Calculations on Sc2TiN3 in Cmmm with r2SCAN meta-GGA yield a formation enthalpy of -2.09 eV/atom.